Calculated properties

the reaction NH3* → NH2* + H* on Ir(111) precovered with 2.9 PF3 per nm², 1.03 nm² cell by r2SCAN+rVV10//rev-vdW-DF2 (remark: the same calculation in rev-vdW-DF2 missed its lab check on clean surfaces' barriers; any barrier to entering the layer is left out) -> energy of the transition state relative to the gas-phase reactant -0.03 eV
4H-SiC (P63mc) with Cd on 1.56% of the C sites (7.6×10²⁰ cm⁻³), periodic array of neutral dopants, site beside 4 Si (hexagonal), at the undoped r2SCAN lattice, site symmetry 3m, no spin-orbit coupling by r2SCAN meta-GGA (remark: not checked against measurements) -> calculated mean energy of the majority-spin impurity band in the gap (above the valence band edge) 1.60 eV, calculated bottom of the majority-spin impurity band in the gap (above the valence band edge) 1.36 eV, calculated top of the majority-spin impurity band in the gap (above the valence band edge) 1.87 eV, filling of the majority-spin impurity band in the gap 100 %, share on Cd of the majority-spin impurity band in the gap 29 %, share on Cd's neighbors of the majority-spin impurity band in the gap 28 %
zircon-type hafnium orthosilicate, Pd_Si defect by DD-RSH-CAM (remark: less sure for a partly filled d or f shell) -> transition level above valence band (+1/0) 1.87 eV, transition level below conduction band (+1/0) 7.02 eV, transition level above valence band (0/-1) 2.99 eV, transition level below conduction band (0/-1) 5.90 eV, transition level above valence band (-1/-2) 4.54 eV, transition level below conduction band (-1/-2) 4.36 eV
platinum monosilicide (Pnma), freestanding 1.45 nm thick membrane with (010) surface orientation, made, 8 atomic layers, 300 K, current along [001] by RPBE on rescaled r2SCAN geometries (remark: not checked against measurements) -> ballistic conductance per width (Fermi level shifted by -0.2 eV) 5.35 G₀/nm, ballistic conductance per width (Fermi level shifted by -0.1 eV) 6.07 G₀/nm, ballistic conductance per width (Fermi level shifted by +0.1 eV) 6.25 G₀/nm, ballistic conductance per width (Fermi level shifted by +0.2 eV) 5.96 G₀/nm
hafnium zirconate (Cmmm), Cu_Hf defect by r2SCAN with HSE06 band edges (remark: a further charge may be stable; this method missed its lab check) -> highest stable charge 0.00 e, lowest stable charge -3 e
rutile stannic oxide (P42/mnm), Nb_Sn–V_Sn pair, in its lowest form at each charge by HSE06 hybrid DFT (remark: not checked against measurements) -> lowest principal value of the elastic dipole (positive if it expands the crystal) (charge -3, Fermi level at the valence band top) 5.4 eV, middle principal value of the elastic dipole (positive if it expands the crystal) (charge -3, Fermi level at the valence band top) 10.9 eV, highest principal value of the elastic dipole (positive if it expands the crystal) (charge -3, Fermi level at the valence band top) 11.9 eV
bare m-HfO2(001) surface, Si atom (bonded to N and 3 C) of intact adsorbed SiMe3(NMe2), coverage 0.95 per nm² by r2SCAN ΔSCF on r2SCAN+rVV10 geometries (remark: its lab check passed, but had no case like this; the surface is metastable, as it has a lower form; a bond of the surface opens) -> core-level Si 2p3/2 binding energy (from the vacuum level of the adsorbate-free surface, calibrated to one measured line) 106.53 eV
antiferrodistortive strontium titanium oxide, Re_Ti defect, net spin 2 μB at charge +1 and 3 μB at charge 0 by HSE06 hybrid DFT (remark: the carrier changes its orbital on the way; depends on the cell's size; may include a distortion of the host itself; from an extrapolated curve; such barriers missed their lab check, and real ones can be far lower) -> classical capture barrier from the configuration-coordinate curves (hole capture at charge 0) 0.69 eV
zinc-blende ZnS (F-43m), P on S's site, charge +3, C1 symmetry, local vibrational mode: the 2nd highest of 4 found about its light atoms, mainly a stretch of S-P by r2SCAN meta-GGA (remark: the defect has a further local mode, which wasn't calculated; the cell may be too small) -> isotope shift of the harmonic wavenumber (³⁴S in place of ³²S at an S 2.19 Å from the defect's P) -5.1 cm-1
SiF3(SiH2CH3) + HF → SiH3(CH3) + SiF4 (in water), undissociated molecules at 1 mol/L in pure water, no explicit solvent by r2SCAN-D4/SMD//B3LYP-D4 (remark: checked against only a few measurements; the continuum hydrates HF too weakly) -> Gibbs energy of reaction at 25 °C -131.9 kJ/mol
(0001)-oriented wurtzite-phase ZnO, surface-hydroxylated to 5.6 bridging OH groups/nm², surface Zn atom (bonded to 4 O; 1.3 Å below the adsorbate-free surface's top heavy atom; Zn-O 1.93 to 2.02 Å) beside reacted SiH4 (split into SiH3 (on O) and H (on Zn)), coverage 0.92 per nm² by r2SCAN on r2SCAN+rVV10 geometries (remark: the slab has an unscreened polarization field; other products may be lower) -> Bader charge of Zn (ground state) 1.30 e, Bader charge of Zn (with the core hole, counting its charge) 1.89 e
LaF3(0001) surface, reaction La(tfac)2* + F* + Htfac(g) → La(tfac)3* + HF(g) (tfac = trifluoroacetylacetonate) at a top La atom (originally bonded to 9 F), 1.33 nm² cell by r2SCAN+rVV10 (remark: not checked against measurements; a state may be metastable) -> reaction energy of the ligand's uptake 0.46 eV
gaseous GeHFCl2, name: dichlorofluorogermane by binary-encounter-Bethe (BEB) theory on G0W0 levels//ωB97X-D3(BJ) (remark: not checked against measurements) -> total electron-impact ionization cross section at 200 eV 8.31 Å², total electron-impact ionization cross section at 500 eV 4.90 Å², total electron-impact ionization cross section at 1000 eV 2.98 Å²
hydroxylated β-Ga2O3(010), with 5.8 terminal OH and 5.8 bridging OH per nm², Cl atom (in Cl3Zr; bonded to Zr; accepting an H bond from O) of the adsorbed product of the step O-H* + ZrCl4 → O-ZrCl3* + HCl, coverage 0.73 per nm² by r2SCAN ΔSCF on r2SCAN+rVV10 geometries (remark: not checked against measurements; the product may have lower forms) -> core-level Cl 2p3/2 binding-energy shift (relative to Cl bonded to Zr in gaseous ZrCl4) -2.12 eV, initial-state part of the Cl 2p3/2 shift (relative to Cl bonded to Zr in gaseous ZrCl4) -1.00 eV, final-state (screening) part of the Cl 2p3/2 shift (relative to Cl bonded to Zr in gaseous ZrCl4) -1.12 eV
single Pt adatom on 1.5%-biaxially-tensile-strained graphene by DFT (PBEsol) (remark: the same calculation in r2SCAN+rVV10 missed its lab check on metal adatoms) -> adsorption energy from the free atom (negative if bound) -2.220 eV
Si dangling bond (backed by one Ge, one O and one Si) near the interface of HfO2/SiO2 on Si0.75Ge0.25(001) strained to Si, 0.6 Å into the Si0.75Ge0.25 from interface 1, the upper (001) face of Si0.75Ge0.25 against SiO2, total charge 0, reaction: Si• + H2 → Si-H + H by r2SCAN meta-GGA (remark: one path at one site in one model; the same calculation in HSE06 missed its lab check) -> reaction energy from separated reactants to separated products 1.13 eV